DFT results

r2SCAN gives ordered Hf0.5Ti2.5Sn2 [P4/m, no. 83] (-0.75% biaxial strain in the (001) plane) a lattice constant a of 7.342 Å, a lattice constant c of 3.646 Å, a density of 7.541 g/cm³, a mean distance to the nearest neighbour of 2.766 Å, a shortest distance from Sn to its first shell of neighbours of 2.747 Å and a longest distance from Sn to its first shell of neighbours of 2.896 Å.